Calculated properties

[rev-vdW-DF2] the reaction MoO(NH3)Cl3* → MoO(NH3)Cl2* + Cl* on Mo/N-terminated β-Mo2N(001): molybdenum-chlorine distance in the activated complex (bond being broken) = 2.96 angstrom, magnitude of the TS imaginary frequency with the slab atoms held fixed = 113 cm^-1, Q_ads^TS (Bader, net) = -1.40 e, zero-point vibrational energy correction to the forward reaction barrier = -0.02 eV
[rev-vdW-DF2] Cl-transfer step from adsorbed MoOCl3 to the Mo(110) surface, MoOCl3* → MoOCl2* + Cl* (remark: it probably has a faster way to split): molybdenum-chlorine distance in the activated complex (bond being broken) = 3.12 angstrom, magnitude of the TS imaginary frequency with the slab atoms held fixed = 23 cm^-1, Q_ads^TS (Bader, net) = -2.08 e, zero-point vibrational energy correction to the forward reaction barrier = 0.00 eV
[rev-vdW-DF2] the reaction MoOCl2* → MoOCl* + Cl* on Si-terminated tetragonal MoSi2(112): molybdenum-chlorine distance in the activated complex (bond being broken) = 3.20 angstrom, magnitude of the TS imaginary frequency with the slab atoms held fixed = 54 cm^-1, Q_ads^TS (Bader, net) = -1.79 e, zero-point vibrational energy correction to the forward reaction barrier = -0.01 eV
[rev-vdW-DF2] surface decomposition of MoO2Cl* to MoO2* + Cl* on the Si termination of Mo3Si(110): molybdenum-chlorine distance in the activated complex (bond being broken) = 3.69 angstrom, magnitude of the TS imaginary frequency with the slab atoms held fixed = 20 cm^-1, Q_ads^TS (Bader, net) = -2.13 e, zero-point vibrational energy correction to the forward reaction barrier = -0.02 eV